Simulation summary

A 2D slab of NbS₂ (niobium disulfide) (+1% in-plane biaxial strain) was studied in GGA-PBE, where its DOS at EF equals 0.933 states/eV per atom and its mean in-plane stress (σxx + σyy)/2 (negative in compression) equals 1.444 N/m.

Within r²SCAN, Eu3CeO4 [Amm2] (at 15 GPa) is found to have a DOS at EF of 0.502 states/eV per atom, a spin polarisation in the vicinity of the Fermi level of 92.87 % and a maximum atom-resolved spin moment of 6.432 Bohr magnetons.